AlRu in Pm3̄m, #221, unsupported (111) film with a thickness of 1.12 nm, made, thickness 13 atomic layers, two Al-terminated surfaces, plus an ordered top-side Cl adlayer, areal density 6.5 at./nm², T = 300 K, I ∥ [12̄1] by RPBE on rescaled r2SCAN geometries (remark: not checked against measurements) => ballistic conductance per unit width 11.7 G₀/nm, Sharvin conductance per unit cross section GSh/A 0.800 ×10¹⁵ S/m², ballistic conductance per unit area relative to bulk 0.601, electrical conductivity normalized to the bulk value for the same constant relaxation time 0.322, G_bal/G_bal,clean along the same crystal direction 1.12
amorphous Ga2O3, H atom (neighbours Ga at 1.77 Å (which has 4 O), Ga at 1.94 Å (4 O); nearest O at 1.54 and 2.28 Å) at interstitial H (charge 0; as H on metal; nearest metals Ga at 1.8 Å, Ga at 1.9 Å, Ga at 2.4 Å, Ga at 2.9 Å and Ga at 3.0 Å) by LAK on r2SCAN geometries (remark: a learned potential made the glass; the structure isn't a minimum in HSE06; this form is never the stable one in HSE06) => ¹H isotropic hyperfine coupling constant 859 MHz, ¹H HFCC (smallest-magnitude principal component) 850 MHz, ¹H hyperfine coupling tensor principal component (intermediate in magnitude) 856 MHz, ¹H hyperfine interaction along the principal axis of strongest coupling 871 MHz
dissociation of adsorbed BH₂OC(CH₃)(CHC(CH₃)(O)) into acac* and BH₂* on Rh(211), acac: acetylacetonate by harmonic transition-state theory on r2SCAN+rVV10//rev-vdW-DF2 (remark: the same calculation in rev-vdW-DF2 missed its lab check on barriers; the slab's lower magnetic state isn't used) => log10 of the forward rate constant in s⁻¹ at 200 °C 4.1, log10 of the forward rate constant in s⁻¹ at 300 °C 5.7, log10 of the forward rate constant in s⁻¹ at 400 °C 6.9, log10 of the site-normalized backward rate constant in s⁻¹ at unit coverages, 300 °C 4.6, log₁₀ of the surface reaction probability per collision from the gas phase at 300 °C 0.0
amorphous H₁₂Si₁₀₈ (a-Si:H, 10 at.% H), reaction Si-Si + NH3 → Si-NH2 + H-Si of one molecule with one Si-Si bond, at one representative 2.36 Å bond, attacked Si coordinated to 4 Si, leaving Si coordinated to 4 Si at 88°, 102° and 111° to that bond by r2SCAN on r2SCAN+rVV10 geometries (remark: barely checked against measurements; a learned potential made the glass; other bonds change too; probably about 0.2 eV too low, to judge by coupled cluster on molecules; includes the molecule's move from another atom, where it may react more easily; a higher saddle may lie on the way) => reaction barrier measured from the molecule's most stable state beside the bond 2.02 eV
wurtzite AlN with Mg on 25% of the cation sites and Ta on 12.5% of the cation sites, (0001) film at +2% biaxial strain, one quasi-random Al30Mg12Ta6N48 cell, lowest unconstrained path found for polarization reversal in 48 formula units by HSE06 on r2SCAN+rVV10 geometries => calculated band gap Eg (at the transition state) 2.95 eV
random bcc W₀.₉₁₇Si₀.₀₈₃ at a shear displacement of b/2 on the (110) plane (b = 1/2[11̄1]), segregation not included by PBEsol on r2SCAN geometries (remark: not checked against measurements) => generalized stacking fault energy per unit area 1522 mJ/m²
adsorbed H atom on Si-precovered Ru(0001), Si precoverage 11.8 × 10¹⁴ cm⁻², surface cell area 1.02 nm² by optB88-vdW//rev-vdW-DF2 (remark: the same calculation in rev-vdW-DF2 missed its lab check on clean surfaces; the surface itself rearranges; the layer rearranges into a lower form than its reference) => reaction energy of formation from gaseous H₂ -0.69 eV, ΔΔE_ads vs. clean surface (positive = weaker binding) -0.14 eV
bare Mo(110), reaction MoO2Cl2 → MoOCl2* + O* at a full inhibitor layer of acetic acid (bound by AcOH → C2H3O* + O* + ½ H2; 3.9 per nm²), 1.54 nm² cell by r2SCAN+rVV10 (remark: its electronic state is in doubt) => partial charge of the reacting O atom at the transition state from Bader analysis -1.11 e
hydroxylated hexagonal La₂O₃(0001) (10.0 OH/nm²), C atom (in C2H5S; bonded to 3 H and C) of reacted EtSH (split into C2H5S (on La) and H (on O)), adsorption density 0.83 nm⁻² by r2SCAN ΔSCF on r2SCAN+rVV10 geometries (remark: its lab check passed, but had no case like this; one of several forms of this termination; the surface is metastable, as it has a lower form; other products may be lower; a little less sure, as it converged slowly) => carbon 1s ionisation energy referred to the adsorbate-free surface's vacuum level after calibration against a single measured line 288.81 eV
InGaZnO₄ (amorphous, quench rate = 270 K/ps), O atom (bonded to 1 In, 1 Ga and 2 Zn; 2.48 Å from the defect) at interstitial H (charge -1; as a hydroxyl; nearest metals Zn at 2.4 Å, Zn at 2.5 Å, Ga at 2.5 Å, Zn at 2.9 Å and Zn at 3.1 Å) by DFT-r2SCAN (remark: not checked against measurements; a learned potential made the glass; metals trap two of the electrons, and in HSE06 such forms are almost never as stable as charge +1; without the cell's charged background, about 0.2 eV higher per unit of positive charge; with the core hole its sign may differ) => O 1s binding energy shift without final-state effects, relative to the O average in the defect-free film 0.15 eV, initial-state oxygen 1s core-electron binding energy minus that of the same atom without the defect 0.10 eV
clean (111) surface of iridium, reacted O3 (split into O2 (on Ir) and O (on Ir)), adsorption density 0.98 nm⁻² by r2SCAN on r2SCAN+rVV10 geometries (remark: other products may be lower) => Φ_(surface+adsorbate) 5.85 eV
Si, B on a lattice site complexed with interstitial C, charge 0, spin 1/2, about C2v symmetry, nucleus: Si with 4 Si at 2.34 to 2.36 Å, 6.57 Å from the atom with the most spin, mean of 4 alike by DFT-HSE06 (remark: rough, as it's sensitive to the k-mesh; the isotropic part lacks core polarization) => smallest-magnitude principal value of the ²⁹Si hyperfine tensor -4.88 MHz, intermediate-magnitude principal value of the ²⁹Si hyperfine tensor -5.18 MHz, silicon-29 hyperfine interaction along the principal axis of strongest coupling -6.28 MHz
indium zinc oxide (amorphous, 1 In per 2 Zn), O atom (neighbours Zn at 1.96 Å (which has 4 O), Zn at 1.97 Å (4 O), Zn at 2.01 Å (4 O), Zn at 2.02 Å (4 O); 2.6 Å from the defect) at interstitial H (charge 0; as H on metal; nearest metals Zn at 1.7 Å, In at 2.4 Å, Zn at 2.8 Å, In at 2.9 Å and Zn at 3.1 Å) by DFT-r2SCAN (remark: a learned potential made the glass; the structure isn't a minimum in HSE06; this form is never the stable one in HSE06) => s-orbital spin population in the atom's PAW sphere 0.003 electrons, p contribution to the atom's net spin in its projector augmented-wave (PAW) sphere 0.085 electrons
amorphous-phase HfO₂, θ(F) = 6.7 nm⁻², reaction Hf* + 4 F* + 2 PMe3(g) → Hf vacancy + HfF4(PMe3)2(g) at a top Hf atom (originally bonded to 5 F and 1 O), 1.19 nm² surface cell by ωB97M-V//r2SCAN+rVV10 (remark: not checked against measurements; one patch of a glass that a learned potential made; the surface is metastable, as it has a lower form) => overall reaction energy, normalised to the number of atoms removed 2.80 eV
antipolar Pbca phase of Hf₀.₅Zr₀.₅O₂ with 3.12% of the cations replaced by Y, another 3.12% by Ga and 1.56% of the O atoms removed for charge compensation, cell and ions relaxed to zero stress, single Hf₁₅Zr₁₅YGaO₆₃ SQS cell by DFT (LDA) (remark: not checked against measurements) => ΔE relative to the polar Pca2_1 phase -13.3 meV per formula unit
a shorted capacitor of wurtzite Al0.67Sc0.33N (0001) on Ti-ended TiN(111) and under Al(111), 8 cation planes thick, ordered alloy with zigzag chains of the rarer cation, rock-salt TiN and fcc Al strained to fit the film, abrupt single-domain model, at the top electrode by PBEsol with a finer k-mesh on r2SCAN+rVV10 geometries (remark: the same calculation in r2SCAN+rVV10 missed its lab check; the bottom electrode is strained by up to 5.6%; an electrode reconstructed; includes any change in the interface's bonding) => change in electron barrier height on polarisation reversal (pointing away from the electrode minus towards it) 0.03 eV
InP in F-43m, ordered alloy with S on 1 of 8 P sites, neutral In8P7S cell of symmetry F-43m, in shear on (111) along [11-2], other stresses relaxed by DFT-r2SCAN => volume strain εV under 1.4% applied shear strain 0.0 %, volume strain εV under 3.5% applied shear strain 0.0 %, volume strain εV under 7% applied shear strain -0.3 %, volume strain εV under 10.5% applied shear strain -0.7 %, volume strain εV under 14% applied shear strain -1.2 %, volume strain εV under 17.5% applied shear strain -1.9 %
a regular O atom near the interface of amorphous HfO2 on amorphous InGa3Zn2O8, 5.5 Å into the amorphous HfO2 from interface 2, total charge +1, reaction: O-H → H on another O, sought towards the channel's middle by r2SCAN + transition-state theory with a kT/h prefactor (remark: one path at one site in one model; not checked against measurements) => base-10 logarithm of the reverse rate constant (s⁻¹) including zero-point energy at 125 °C 4.7, base-10 logarithm of the reverse rate constant (s⁻¹) including zero-point energy at 400 °C 8.3
α-cristobalite SiO2(101) with 4.9 single silanols per nm², Mg atom (in C6H18HfMgN3O; bonded to O and N, and to 2 O of the surface) of the adsorbed product of the step Mg-O-H* + Hf(NMe2)4 → Mg-O-Hf(NMe2)3* + HNMe2 (earlier: MgCp2 binds at O-H and loses Cp as CpH, then H2O replaces the grafted group's Cp with OH, releasing CpH), coverage 0.61 per nm² by r2SCAN ΔSCF on r2SCAN+rVV10 geometries (remark: not checked against measurements; the product may have lower forms) => core-level Mg 2p3/2 binding-energy shift (relative to Mg bonded to 10 C in gaseous MgCp2) -0.93 eV, initial-state part of the Mg 2p3/2 shift (relative to Mg bonded to 10 C in gaseous MgCp2) -0.51 eV, final-state (screening) part of the Mg 2p3/2 shift (relative to Mg bonded to 10 C in gaseous MgCp2) -0.42 eV
gaseous SiMe(OH)3, name: trihydroxy(methyl)silane by ωB97X-D3(BJ) => largest O–Si–O bond angle 113 °
gaseous SiCl(OH)3, name: chlorotrihydroxysilane by ωB97M-V//ωB97X-D3(BJ) (remark: not checked against measurements) => vertical IP 11.77 eV, IP_ad 10.98 eV
WSi₂ in I4/mmm, #139, unsupported (110) film with a thickness of 0.68 nm, made, 3-atomic-layer slab, ordered O adsorption on the top side at a coverage of 5.6 × 10¹⁴ atoms/cm², conduction along [11̄0] at 300 K by RPBE on rescaled r2SCAN geometries (remark: not checked against measurements) => Sharvin conductance per width GSh/W at a Fermi-level offset of -0.2 eV 5.81 G₀/nm, Sharvin conductance per width GSh/W at a Fermi-level offset of -0.1 eV 6.55 G₀/nm, Sharvin conductance per width GSh/W at a Fermi-level offset of +0.1 eV 4.37 G₀/nm, Sharvin conductance per width GSh/W at a Fermi-level offset of +0.2 eV 3.63 G₀/nm
AlFI adsorbed on RhAl(110) exposing both Al and Rh atoms by rev-vdW-DF2 (remark: a pose with a barely broken bond is lower; some starts fell apart, so it may be short-lived) => smallest bond length between Al of the adsorbate and Rh of the surface 2.34 angstrom, smallest bond length between I of the adsorbate and Rh of the surface 2.81 angstrom, r(Al–F) within the adsorbate 1.66 angstrom, r(Al–I) within the adsorbate 2.67 angstrom
dissociative (e,2e) ionization of gas-phase SnCl(NH₂) to NH₂⁺ and neutral SnCl by B2GP-PLYP-D3(BJ)//ωB97X-D3(BJ) (remark: not checked against measurements) => thermochemical onset at 0 K 14.34 eV
reaction SiN* → N* + Si* on Ru/Si-terminated CsCl-type RuSi(110) by rev-vdW-DF2 (remark: not checked against measurements) => ΔE_rxn (species adsorbed separately) 0.66 eV
gas-phase reaction MoOF4 + SiH3OH → MoO(OSiH3)F3 + HF, second reactant: a molecular model of a lone silanol, in its smallest model; surface modeled: silica by PBE0-D3(BJ)//ωB97X-D3(BJ) (remark: not checked against measurements) => reaction enthalpy ΔHr (298 K) -4.3 kJ mol⁻¹
amorphous HfSiO4, one H2 molecule, at one cell's lowest site, centred 2.63 Å from the nearest atom of the undisturbed glass, closest contact H to O 2.26 Å, at rest by r2SCAN+rVV10 (remark: a learned potential made the glass) => highest harmonic vibrational wavenumber of the guest in the rigid glass 4270 cm⁻¹, guest harm. vib. freq. (2nd highest, glass fixed) 570 cm⁻¹, 3rd highest harmonic frequency of the guest (host atoms fixed) 390 cm⁻¹, 4th highest harmonic vibrational wavenumber of the guest in the rigid glass 320 cm⁻¹, 5th highest harmonic vibrational wavenumber of the guest in the rigid glass 250 cm⁻¹, 6th highest harmonic vibrational wavenumber of the guest in the rigid glass 190 cm⁻¹
MgO, O-site N, electrically neutral, paramagnetic with 1 unpaired e⁻ by HSE06 (partly with r2SCAN force constants) + T-matrix and Boltzmann transport (remark: the same calculation in r2SCAN missed its lab check; leaves out scattering by the defect's spin or reorientation; the change in the bonds probably reaches beyond the atoms calculated) => κL at 300 K with 1 × 10¹⁷ defects/cm³ 54.8 W/mK, phonon thermal conductivity at 300 K and a defect density of 1 × 10¹⁸ cm⁻³ 54.7 W/mK, κph (T = 300 K, n_def = 1 × 10¹⁹ cm⁻³) 53.6 W/mK, phononic thermal conductivity at 300 K with 1 × 10²⁰ defects per cubic centimeter 46.0 W/mK, κph (T = 300 K, n_def = 1 × 10²¹ cm⁻³) 26.0 W/mK
amorphous In-Ga-Zn oxide (In:Ga:Zn = 3:1:1), Zn atom (bonded to 4 O; 3.78 Å from the defect) at interstitial H (charge -1; as a hydroxyl; nearest metals Zn at 2.3 Å, Zn at 2.4 Å, Ga at 2.5 Å, Ga at 2.6 Å and In at 2.6 Å) by HSE06 on r2SCAN geometries (remark: such values missed their lab check; a learned potential made the glass; it may ionize in a larger cell; metals trap two of the electrons, and in HSE06 such forms are almost never as stable as charge +1) => nuclear quadrupole coupling constant C_Q of ⁶⁷Zn 9.5 MHz
bixbyite In₂O₃, In-site Er, substitutional on Wyckoff letter d (multiplicity 24), surrounded by 6 oxygen atoms averaging 2.19 Å away by DFT-r2SCAN => QTAIM charge of the Er atom with the defect in the 0 charge state 2.19 e
sphalerite-type GaN with Ca and Ta occupying 25% and 12.5% of the cation sublattice, respectively, cell and ions relaxed to zero stress, single Ga₃₀Ca₁₂Ta₆N₄₈ SQS cell by DFT-PBEsol (remark: not checked against measurements) => a-axis lattice parameter 4.715 angstrom
grain-boundary Mn in fcc Cu (Σ19 symmetric tilt, (331) plane, [11̄0] axis), Cu substitutional site, 2.3 Å off the boundary plane, 1 solute/1.11 nm² by DFT-r2SCAN (remark: this method missed its lab check) => energy change on moving the solute from a substitutional site in bulk Cu to the segregation site -0.22 eV